First-principles data

When Ga substituting for In in Bi2Te3-type In2Te3 (R-3m) (1 in 14) is calculated with PET-OMat-S (machine-learned potential) (remark: doubtful: it includes the strain energy of another functional's geometry), the substitution energy is 0.28 eV.
When an Ir-for-Co substitution (8-fold site) in FeCo4Ga3 (R-3m, No. 166) (1-in-16 replacement) is calculated with PBEsol, the substitution energy is 0.06 eV.